Simulation summary

At the PBEsol level, the Σ29 (520)[001] symmetric tilt grain boundary in bcc Mo (remark: the same calculation in r2SCAN missed its lab check) shows an EGB of 2.133 J/m2. According to HSE06, the Σ9 (114)[1-10] symmetric tilt grain boundary in diamond-cubic Si (remark: not checked against measurements; a lower structure may exist; may depend on the cell's size) has an EGB of 0.426 J/m2. According to HSE06, the Σ25 (430)[001] symmetric tilt grain boundary in diamond-cubic C (remark: not checked against measurements) has an EGB of 3.870 J/m2. According to r2SCAN, the twin boundary in TaN (WC-type, twin plane (10-15)) (remark: not checked against measurements) has an EGB of 2.549 J/m2 and an excess volume per unit area of 0.28 Å. According to RPBE, the Σ27 (115)[1-10] symmetric tilt grain boundary in CsCl-type NiAl (remark: not checked against measurements) has an EGB of 0.979 J/m2. According to r2SCAN, the 57° (6 -1 -5 -9)/(-2 5 -3 -11) asymmetric GB in hcp Ru (remark: not checked against measurements) has an EGB of 2.08 J/m2. At the r2SCAN level, TiSi2 (C54) (110) twin boundary (with a the shortest axis and c the longest) (remark: not checked against measurements; a lower structure may exist) shows an EGB of 0.934 J/m2 and an excess volume per unit area of 0.28 Å. According to r2SCAN, the [010]-tilt symmetric (201) grain boundary in WSi2 (C11b structure) (remark: not checked against measurements; a lower structure may exist) has an EGB of 2.147 J/m2 and an excess volume per unit area of 0.34 Å. According to PBEsol, the Σ5 (001) twist grain boundary in bcc W (remark: the same calculation in r2SCAN missed its lab check) has an EGB of 2.829 J/m2. At the r2SCAN level, the (115)[1-10] symmetric tilt grain boundary in C11b MoSi2 (remark: not checked against measurements) shows an EGB of 2.094 J/m2 and an excess volume per unit area of 0.25 Å. According to RPBE, the CsCl-type RuAl Σ13 (320)[001] symmetric tilt grain boundary (remark: not checked against measurements; may depend on the cell's size) has an EGB of 1.378 J/m2. According to r2SCAN, the Σ13 (510)[001] symmetric tilt grain boundary in bcc Ta (remark: this method missed its lab check) has an EGB of 1.392 J/m2 and an excess volume per unit area of 0.18 Å. At the PBEsol level, the Σ5 (310)[001] symmetric tilt grain boundary in L12 Al3Sc (remark: not checked against measurements) shows an EGB of 0.972 J/m2. According to r2SCAN, the asymmetric Σ3 [1-10] tilt grain boundary with (441)/(225) boundary planes in fcc Ag (remark: this method missed its lab check) has an EGB of 0.212 J/m2 and an excess volume per unit area of 0.13 Å. According to r2SCAN, an asymmetric tilt grain boundary in fcc Cu with tilt axis [111], θ = 56.4° and GB planes (-5 9 -4)/(-18 7 11) (remark: not checked against measurements; a lower structure may exist; sensitive to the k-points; may depend on the cell's size) has an EGB of 0.85 J/m2. According to HSE06, the Σ43 (335)[1-10] symmetric tilt grain boundary in diamond-cubic Ge (remark: not checked against measurements; may depend on the cell's size) has an EGB of 0.319 J/m2.